Ba2LaRuO6 (P-1), Mg_La defect, 1 in 4 by r²SCAN (remark: not the ground state; doubtful) -> M_tot per cell 11 μB
KLaFe2O6 (P4/mmm), neutral K_La defect, 40-atom cell by r²SCAN (remark: doubtful) -> M_tot per cell 30.3 μB
Li2PbSnS2Se2 (C2), Sb substituting for S, 1 in 8 by r²SCAN -> M_tot per cell 1 μB, largest on-site spin moment 0.382 μB
PtTeCl2 (P2_1/m), Bi_Pt defect, 1 in 8 by rVV10 -> M_tot per cell 1 μB, largest on-site spin moment 0.320 μB
Ga2Al5P4As3 (R3m), Si_P defect (site 3 of 4), 1 in 16 by r2SCAN+rVV10 (remark: doubtful: the moment doesn't fit the electron count, so bands are partly filled on this k-mesh) -> M_tot per cell 0.556 μB, largest on-site spin moment 0.122 μB
RuRhNi2Al4 (P4/mmm), Co_Ru defect, 1 in 4 by r²SCAN (remark: doubtful) -> M_tot per cell 2.962 μB
Na2PbMnCl6 (R3), neutral Cl_i defect, 30-atom cell by r²SCAN -> M_tot per cell 14 μB, largest on-site spin moment 4.539 μB
Ca2MgPAs (Cmc2_1), neutral V_As defect, 30-atom cell by TPSS (remark: doubtful: the moment doesn't fit the electron count, so bands are partly filled on this k-mesh) -> M_tot per cell 0.867 μB, largest on-site spin moment 0.035 μB
Na5LaW4O16 (I4_1/a), Mg_Na defect (6-fold site), 1 in 10 by BEEF-vdW -> M_tot per cell 0.999 μB, largest on-site spin moment 0.602 μB
SrSnO3 (Imma), W substituting for Sn, 1 in 6 by r2SCAN+D3(BJ)-ATM -> M_tot per cell 1.969 μB
hafnium silicate (I4_1/amd), Mn_Hf defect, 1 in 6 by PBEsol+SOC -> M_tot per cell 2.999 μB, largest on-site spin moment 3.235 μB, magnitude of the largest atomic orbital magnetic moment 0.064 μB
Co2NiAg (I4/mmm), Li substituting for Ag, 1 in 9 by GGA-PBEsol (remark: doubtful) -> M_tot per cell 35.43 μB
CsFeF4 (P4/nmm), neutral V_Fe defect, 24-atom cell by PBEsol+SOC (remark: not the ground state) -> M_tot per cell 13.95 μB, largest on-site spin moment 4.133 μB, magnitude of the largest atomic orbital magnetic moment 0.013 μB
vacancy-ordered double perovskite potassium hexachlorotitanate (Fm-3m), Ba_K defect, 1 in 8 by r²SCAN -> M_tot per cell 1 μB, largest on-site spin moment 0.236 μB
In2Al5GeSb6 (P1), close pair by vdW-DF2 (remark: doubtful) -> M_tot per cell 0.223 μB, largest on-site spin moment 0.041 μB
ordered Mg1.5Zn0.5SnO4 (Imm2), neutral V_Sn defect, 28-atom cell by r2SCAN+D3(BJ) -> M_tot per cell 4 μB, largest on-site spin moment 0.806 μB
Mg2HgZn2Se5 (I-4m2), P substituting for Se (next to 4 Mg), 1 in 25 by r2SCAN+D4 (remark: doubtful) -> M_tot per cell 0.491 μB, largest on-site spin moment 0.169 μB
ScBiTe3, neutral V_Sc defect in a sheet, 35-atom cell by r²SCAN -> M_tot per cell 3 μB, largest on-site spin moment 0.481 μB
B4N3P (Amm2), neutral V_P defect, 64-atom cell by LDA (remark: doubtful: the moment doesn't fit the electron count, so bands are partly filled on this k-mesh) -> M_tot per cell 0.891 μB, largest on-site spin moment 0.125 μB
chalcopyrite-type CuPN2, Sn_P defect, 1 in 10 by BEEF-vdW -> M_tot per cell 1 μB, largest on-site spin moment 0.095 μB
BaCu3O4 (Cmmm), Co_Cu defect (site 2 of 2), 1 in 12 by r2SCAN+rVV10 -> M_tot per cell 6 μB, largest on-site spin moment 2.330 μB
Li8PtO6 (R-3), N_O defect, 4.17% N by r²SCAN -> M_tot per cell 1 μB, largest on-site spin moment 0.601 μB
MgTiSiO5 (P1), Cu_Mg defect (site 2 of 2), 1 in 4 by r²SCAN -> M_tot per cell 1 μB, largest on-site spin moment 0.681 μB
Bi2Sb4Se3Te6 (P3m1), Ti substituting for Bi (next to 6 Te), 1 in 6 by rVV10 (remark: doubtful: the moment doesn't fit the electron count, so bands are partly filled on this k-mesh) -> M_tot per cell 0.778 μB, largest on-site spin moment 0.731 μB
RhPt2ZnO6 (Cmmm), Au_Pt defect, 1 in 6 by GGA-PBEsol (remark: doubtful: the k-mesh, or the interpolation on it, may be too coarse) -> M_tot per cell 0.115 μB, largest on-site spin moment 0.032 μB
pyrite-type GeN2 (Pa-3), O substituting for N, 1 in 16 by r²SCAN -> M_tot per cell 0.999 μB
barium disilicide (P4_332), Be_Si defect, 12.5% Be by HSE (remark: doubtful) -> M_tot per cell 0.250 μB, largest on-site spin moment 0.010 μB
1T-hafnium disulfide (P-3m1), Cu_Hf defect, 1 in 9 by r²SCAN (remark: doubtful: the moment doesn't fit the electron count, so bands are partly filled on this k-mesh) -> M_tot per cell 2.111 μB, largest on-site spin moment 0.509 μB
geikielite (magnesium titanate) (R-3), Te_Mg defect, 1 in 8 by GGA-PBEsol -> M_tot per cell 2 μB, largest on-site spin moment 0.216 μB
Sn2TiO4 (P4_2/mbc), Mo_Sn defect, 1 in 8 by r²SCAN -> M_tot per cell 4 μB
CaV2O5 (Pmmn), Al substituting for V, 1 in 8 by r²SCAN -> M_tot per cell 0.000 μB, largest on-site spin moment 0.765 μB
rhombohedral TeO3 (R-3c), Au-on-Te substitution, 12.5% Au-doped by vdW-DF-cx (remark: doubtful) -> M_tot per cell 0.411 μB, largest on-site spin moment 0.046 μB